{"formula": "VReF6", "sg": "R-3, no. 148", "xc": "r²SCAN+U", "largest atomic moment [μB]": 2.21, "magnetisation [T]": 0.00, "lead of parallel spins over the best other order [meV per magnetic atom]": -64.8}
{"formula": "NiMnO3", "sg": "P-31c, no. 163", "xc": "r²SCAN+U", "largest atomic moment [μB]": 2.72, "magnetisation [T]": 0.00, "lead of parallel spins over the best other order [meV per magnetic atom]": -52, "expt.": "NiMnO3 (R-3): ordered moment = 2.2 μB (for Mn, neutron diffraction); NiMnO3 (ilmenite, R-3): saturation magnetisation = 0.126 T (298 K)"}